First-principles data

compound	symmetry	case	theory	result
orthorhombic magnesium indium chloride MgInCl3	Pnma	-	the Bethe-Salpeter equation (on r2SCAN's bands)	BSE binding energy of the lowest singlet exciton 0.463 eV; energy separation from S1 to the first bright excitonic state 0.000 meV; splitting between the lowest singlet and the first non-dark singlet 0.000 meV; total oscillator strength density of the lowest-lying bright exciton 1.30 per nm³; f_osc (first bright exciton, optimal polarization) 3.9 per nm³
rhombohedral aluminium oxide hydroxide	R3m	gap: G0W0	the Bethe-Salpeter equation (on r2SCAN's bands)	BSE binding energy of the lowest singlet exciton 0.693 eV; energy separation from S1 to the first bright excitonic state 0.000 meV; total oscillator strength density of the lowest-lying bright exciton 2.85 per nm³; singlet–triplet energy gap ΔEST 132.7 meV
triclinic S3O8	P1	gap: G0W0	the Bethe-Salpeter equation (on r2SCAN's bands)	BSE binding energy of the lowest singlet exciton 3.100 eV; energy separation from S1 to the first bright excitonic state 0.000 meV; total oscillator strength density of the lowest-lying bright exciton 0.40 per nm³; f_osc (first bright exciton, optimal polarization) 1.2 per nm³; singlet–triplet energy gap ΔEST 1112.5 meV
trigonal magnesium zinc tantalum oxide Mg3ZnTa2O9	P3c1	gap: G0W0	the Bethe-Salpeter equation (on r2SCAN's bands)	BSE binding energy of the lowest singlet exciton 0.662 eV; energy separation from S1 to the first bright excitonic state 0.000 meV; splitting between the lowest singlet and the first non-dark singlet 0.000 meV; total oscillator strength density of the lowest-lying bright exciton 0.42 per nm³; f_osc (first bright exciton, optimal polarization) 0.6 per nm³; singlet–triplet energy gap ΔEST 191.2 meV
Cs2PdCl2F2	Cmmm	-	the Bethe-Salpeter equation (on r2SCAN's bands)	BSE binding energy of the lowest singlet exciton 3.095 eV; energy separation from S1 to the first bright excitonic state 2753 meV; splitting between the lowest singlet and the first non-dark singlet 2470 meV; singlet–triplet energy gap ΔEST 569.6 meV
tetragonal mercury difluoride	P-42_1m	-	the Bethe-Salpeter equation (on r2SCAN's bands)	BSE binding energy of the lowest singlet exciton 0.396 eV
monoclinic antimony sesquioxide	C2/m	-	the Bethe-Salpeter equation (on r2SCAN's bands)	BSE binding energy of the lowest singlet exciton 0.342 eV; energy separation from S1 to the first bright excitonic state 34 meV; splitting between the lowest singlet and the first non-dark singlet 34 meV
orthorhombic Ca2NbO3N	P2_12_12_1	-	the Bethe-Salpeter equation (on r2SCAN's bands)	BSE binding energy of the lowest singlet exciton 0.395 eV; energy separation from S1 to the first bright excitonic state 0.000 meV; splitting between the lowest singlet and the first non-dark singlet 0.000 meV; total oscillator strength density of the lowest-lying bright exciton 0.85 per nm³; f_osc (first bright exciton, optimal polarization) 2.5 per nm³; singlet–triplet energy gap ΔEST 90.5 meV
cubic strontium bismuth bromide Sr3BiBr3	Pm-3m	gap: HSE06	the Bethe-Salpeter equation (on r2SCAN's bands)	BSE binding energy of the lowest singlet exciton 0.225 eV; energy separation from S1 to the first bright excitonic state 9 meV; total oscillator strength density of the lowest-lying bright exciton 0.69 per nm³; f_osc (first bright exciton, optimal polarization) 0.7 per nm³
triclinic (NO2)AgF4	P-1	-	the Bethe-Salpeter equation (on r2SCAN's bands)	BSE binding energy of the lowest singlet exciton 3.369 eV; singlet–triplet energy gap ΔEST 453.7 meV
monoclinic Rb2ZrS2F2	C2/m	-	the Bethe-Salpeter equation (on r2SCAN's bands)	BSE binding energy of the lowest singlet exciton 0.884 eV; energy separation from S1 to the first bright excitonic state 0.000 meV; splitting between the lowest singlet and the first non-dark singlet 0.000 meV; total oscillator strength density of the lowest-lying bright exciton 1.62 per nm³; f_osc (first bright exciton, optimal polarization) 4.9 per nm³; singlet–triplet energy gap ΔEST 134.7 meV
KSn2F5	P-1	-	the Bethe-Salpeter equation (on r2SCAN's bands)	BSE binding energy of the lowest singlet exciton 1.078 eV; energy separation from S1 to the first bright excitonic state 165 meV; total oscillator strength density of the lowest-lying bright exciton 3.56 per nm³; f_osc (first bright exciton, optimal polarization) 10.7 per nm³; singlet–triplet energy gap ΔEST 758.1 meV
thallium monofluoride-I	-	-	the Bethe-Salpeter equation (on r2SCAN's bands)	BSE binding energy of the lowest singlet exciton 0.334 eV; energy separation from S1 to the first bright excitonic state 0.000 meV; total oscillator strength density of the lowest-lying bright exciton 5.50 per nm³; f_osc (first bright exciton, optimal polarization) 8.3 per nm³
trigonal potassium tetrahydridoborate	P3m1	-	the Bethe-Salpeter equation (on r2SCAN's bands)	BSE binding energy of the lowest singlet exciton 1.505 eV; energy separation from S1 to the first bright excitonic state 0.000 meV; total oscillator strength density of the lowest-lying bright exciton 11.63 per nm³; f_osc (first bright exciton, optimal polarization) 17.4 per nm³; singlet–triplet energy gap ΔEST 494.5 meV
monoclinic SnGeF4	C2	-	the Bethe-Salpeter equation (on r2SCAN's bands)	BSE binding energy of the lowest singlet exciton 0.779 eV; energy separation from S1 to the first bright excitonic state 0.000 meV; total oscillator strength density of the lowest-lying bright exciton 5.71 per nm³; f_osc (first bright exciton, optimal polarization) 17.1 per nm³; singlet–triplet energy gap ΔEST 1053.3 meV
Si2SeS3	P2221	-	the Bethe-Salpeter equation (on r2SCAN's bands)	BSE binding energy of the lowest singlet exciton 0.234 eV
tetragonal stannic fluoride	I4/mmm	-	the Bethe-Salpeter equation (on r2SCAN's bands)	BSE binding energy of the lowest singlet exciton 1.350 eV; energy separation from S1 to the first bright excitonic state 0.000 meV; total oscillator strength density of the lowest-lying bright exciton 1.66 per nm³; singlet–triplet energy gap ΔEST 271.9 meV
orthorhombic Cs3H(SH)2	Amm2	-	the Bethe-Salpeter equation (on r2SCAN's bands)	BSE binding energy of the lowest singlet exciton 1.020 eV; energy separation from S1 to the first bright excitonic state 0.000 meV; splitting between the lowest singlet and the first non-dark singlet 0.000 meV; total oscillator strength density of the lowest-lying bright exciton 1.18 per nm³; f_osc (first bright exciton, optimal polarization) 3.5 per nm³; singlet–triplet energy gap ΔEST 419.2 meV
monoclinic Cs2Se2O5	C2/c	gap: G0W0	the Bethe-Salpeter equation (on r2SCAN's bands)	BSE binding energy of the lowest singlet exciton 2.039 eV; energy separation from S1 to the first bright excitonic state 65 meV; splitting between the lowest singlet and the first non-dark singlet 65 meV; total oscillator strength density of the lowest-lying bright exciton 0.66 per nm³; f_osc (first bright exciton, optimal polarization) 2.0 per nm³; singlet–triplet energy gap ΔEST 709.9 meV
rhombohedral phosphorus(III) bromide	R-3	-	the Bethe-Salpeter equation (on r2SCAN's bands)	BSE binding energy of the lowest singlet exciton 1.422 eV; singlet–triplet energy gap ΔEST 601.0 meV
orthorhombic potassium tribromide	Pnnm	-	the Bethe-Salpeter equation (on r2SCAN's bands)	BSE binding energy of the lowest singlet exciton 2.022 eV; singlet–triplet energy gap ΔEST 530.8 meV
tetragonal HfBr2F2	I4/mmm	-	the Bethe-Salpeter equation (on r2SCAN's bands)	BSE binding energy of the lowest singlet exciton 1.255 eV; energy separation from S1 to the first bright excitonic state 504 meV; total oscillator strength density of the lowest-lying bright exciton 0.54 per nm³; singlet–triplet energy gap ΔEST 260.5 meV
hexagonal Na2BaO(O2)	P6_3mc	-	the Bethe-Salpeter equation (on r2SCAN's bands)	BSE binding energy of the lowest singlet exciton 2.121 eV; energy separation from S1 to the first bright excitonic state 0.000 meV; total oscillator strength density of the lowest-lying bright exciton 0.11 per nm³; f_osc (first bright exciton, optimal polarization) 0.2 per nm³; singlet–triplet energy gap ΔEST 1039.9 meV
antifluorite K2O	Fm-3m	-	the Bethe-Salpeter equation (on r2SCAN's bands)	BSE binding energy of the lowest singlet exciton 0.761 eV; energy separation from S1 to the first bright excitonic state 0.000 meV; total oscillator strength density of the lowest-lying bright exciton 2.91 per nm³; f_osc (first bright exciton, optimal polarization) 2.9 per nm³